We ran LDA on Ga3Al2BAs6 (P3m1) and found that its elastic tensor component C44 is 41.02 GPa, its VRH Poisson's ratio is 0.269, its Vickers hardness (empirical model) is 6.746 GPa, its polycrystalline P-wave velocity is 5.425 km/s, its vt (polycrystal) is 3.052 km/s and its Debye temperature from elastic constants is 367.2 K.

When SnSi3 (No. 51) (ε_[001] = -1%, uniaxial) is calculated with GFN1-xTB (tight binding), the V/N is 24 Å3/atom.

When Cs2Pb2Cl5Br (Amm2) is calculated with r²SCAN, the directionally averaged hole effective mass (harmonic mean) is 0.272 m0.

We ran r²SCAN on In4S3 (No. 166) and found that its E_form is -0.5 eV atom⁻¹.

We ran PBEsol on TiS (titanium(II) sulfide) (No. 189) and found that its lowest q = 0 optical phonon frequency ν_opt (minus sign if imaginary) is 99.84 1/cm.

We ran PBEsol on 9R-zinc sulphide (No. 160) and found that its highest zone-center phonon frequency of the computed cell is 336.7 1/cm.

We ran PBEsol on BaSr2CaTe4 (No. 10) and found that its static dielectric constant ε0 is 13.

When La2Ni2AsP (No. 187) is calculated with PBEsol, the DOS near EF (about ±0.2 eV) is 0.469 states/eV per atom, the Hill-averaged shear modulus GH is 50.07 GPa, the E_VRH is 130.9 GPa, the elastic tensor component C11 is 194.7 GPa, the elastic tensor component C12 is 98.59 GPa and the elastic tensor component C13 is 74.54 GPa.

When CaHfN2 (No. 129) is calculated with r²SCAN, the calculated smallest valence-to-conduction band gap at the same k-point is 2.221 eV.

When Ca3AuN (No. 221) (ε_[001] = -1.2%, uniaxial) is calculated with PBEsol, the lowest q = 0 optical phonon frequency ν_opt (minus sign if imaginary) is 72.45 1/cm.

When Hf2Ti2SSe7 (No. 156) ((0001) in-plane biaxial strain of +1%) is calculated with rVV10, the lowest q = 0 optical phonon frequency ν_opt (minus sign if imaginary) is 16.60 1/cm.

When fluorite-type cobalt disilicide is calculated with r²SCAN, the DOS near EF (about ±0.2 eV) is 0.325 states/eV per atom and the ⟨vF⟩ is 7.823 10⁵ m/s.

When Mg2CdZn2Te5 (R3m) is calculated with DD-RSH-CAM+SOC, the calculated bandgap is 2.2 eV.

We ran PBEsol on Ba2SrSc (F-43m) and found that its elastic tensor component C44 is 15.92 GPa, its unscreened plasma energy averaged over polarisation directions is 2.373 eV, its (ρλ)_avg over directions is 23.02 10⁻¹⁶ Ω m², its VRH Poisson's ratio is 0.228, its polycrystalline P-wave velocity is 2.715 km/s and its vt (polycrystal) is 1.611 km/s.

We ran HSE06 on InAlN2 (P3m1) and found that its calculated bandgap is 1.7 eV. When Al0.5In0.5N (alloy, wurtzite, P63mc) is measured, the optical gap is 2.56 eV (film, sputtered on sapphire, degenerate n-type 10^20-10^21 cm-3, Burstein-Moss shifted).

When NaSe2F2 (No. 12) is calculated with r2SCAN+rVV10, the E_form is -1.4 eV atom⁻¹.